DFT results

| Crystal | Space group | Theory | Remark | Energy of mixing ΔE_mix (reference states: BaGe7P12 and BaGe7As12, both in space group R-3) [meV per atom] |
|---|---|---|---|---|
| BaGe7As3P9 | P1 | hybrid DFT (HSE06) | doubtful: it includes the strain energy of another functional's geometry | 8.088 |